First-principles data

compound, symmetry, system, theory, remark, formation energy [eV]
LaYGaAl, F-43m, "neutral Y vacancy, 32-atom cell, from the pure elements", r²SCAN+SOC, doubtful: it includes the strain energy of another functional's geometry, 2.4
Ta3W2Mo, Pm, "neutral tantalum vacancy (next to 4 Mo, 4 Ta and 6 W), 36-site supercell, all Δμ = 0 relative to the elemental phases", r²SCAN, -, 3.9
GeSiC, P-3m1, "neutral silicon antisite on the germanium site, 24-site supercell, all Δμ = 0 relative to the elemental phases", PBEsol+D3(BJ), doubtful: it includes the strain energy of another functional's geometry, -0.4
Hf2Se3, P-31c, "neutral hafnium self-interstitial, supercell size: 40 atoms, chemical potential limit: Hf-rich", vdW-DF-C09, doubtful: it includes the strain energy of another functional's geometry, 0.9
Mg2Rh3Si, Cmmm, "neutral Si-on-Mg antisite (next to 2 Mg, 8 Rh and 4 Si), 36-atom cell, from the pure elements", r²SCAN, -, -0.8
FePtPdCu, I-4m2, "neutral Pd-on-Pt antisite, 32-atom cell, from the pure elements", mBEEF, doubtful: it includes the strain energy of another functional's geometry, 0.3
TiSn2, Fddd, "neutral titanium vacancy, supercell size: 36 atoms, chemical potential limit: Ti-rich", HSE, doubtful: it includes the strain energy of another functional's geometry, 2.1
TiNb3Co7Cu, Cm, "neutral Nb vacancy (next to 9 Co, 3 Cu, 3 Nb and 1 Ti), 36-atom cell, from the pure elements", GGA-PBEsol, -, 2.3